Calculations on an isolated Cd⁰–Sb⁰ atom pair (lowest-energy spin-unrestricted solution found) with scalar-relativistic MP2 (remark: unlike r2SCAN's) yield a N_α − N_β at R = 2.4 Å of 3.
Calculations on an isolated Ti⁰–In⁰ atom pair (lowest-energy spin-unrestricted solution found) with scalar-relativistic r²SCAN yield a N_α − N_β at R = 0.3 Å of 1, a N_α − N_β at R = 0.35 Å of 3, a N_α − N_β at R = 0.4 Å of 3, a N_α − N_β at R = 0.45 Å of 3, a N_α − N_β at R = 0.5 Å of 3 and a N_α − N_β at R = 0.6 Å of 3.
With scalar-relativistic LDA, we obtain for an isolated pair of neutral Rb and Au atoms (lowest electronic state found, spin-unrestricted) (remark: unlike r2SCAN's) a N_α − N_β at R = 0.45 Å of 2.
With scalar-relativistic r²SCAN, we obtain for an isolated W⁰–Au⁰ atom pair (lowest-energy spin-unrestricted solution found) a N_α − N_β at R = 0.45 Å of 1, a N_α − N_β at R = 0.5 Å of 3, a N_α − N_β at R = 0.6 Å of 3, a N_α − N_β at R = 0.7 Å of 5, a N_α − N_β at R = 0.8 Å of 5 and a N_α − N_β at R = 0.9 Å of 5.
With scalar-relativistic r²SCAN, we obtain for an isolated Ne⁰–Cr⁰ atom pair (lowest-energy spin-unrestricted solution found) a N_α − N_β at R = 0.9 Å of 0.00, a N_α − N_β at R = 1 Å of 4, a N_α − N_β at R = 1.1 Å of 4, a N_α − N_β at R = 1.2 Å of 4, a N_α − N_β at R = 1.3 Å of 4 and a N_α − N_β at R = 1.4 Å of 4.
Calculations on an isolated pair of neutral Al and Sr atoms (lowest electronic state found, spin-unrestricted) with scalar-relativistic Hartree-Fock (remark: unlike r2SCAN's) yield a N_α − N_β at R = 1.3 Å of 3, a N_α − N_β at R = 1.4 Å of 3, a N_α − N_β at R = 2 Å of 1 and a N_α − N_β at R = 2.2 Å of 1.
Calculations on an isolated F⁰–Tc⁰ atom pair (lowest-energy spin-unrestricted solution found) with scalar-relativistic r²SCAN yield a N_α − N_β at R = 1.1 Å of 0.00, a N_α − N_β at R = 1.2 Å of 0.00, a N_α − N_β at R = 1.3 Å of 4, a N_α − N_β at R = 1.4 Å of 4, a N_α − N_β at R = 1.5 Å of 4 and a N_α − N_β at R = 1.6 Å of 4.
With scalar-relativistic LDA, we obtain for an isolated Ni⁰–Ba⁰ atom pair (lowest-energy spin-unrestricted solution found) (remark: unlike r2SCAN's) a N_α − N_β at R = 0.6 Å of 2.